At the DFT (PBE) level, a (0001)-oriented trigonal yttrium oxyfluoride surface (thickness t = 18.8 Å) shows a surface energy γ of 1.05 J/m2. At the DFT (LDA) level, a (0 0 1)-oriented rock salt tin telluride surface in Fm-3m (thickness t = 12.6 Å) (remark: doubtful: it includes the strain energy of another functional's geometry) shows a surface energy γ of 0.29 J/m2.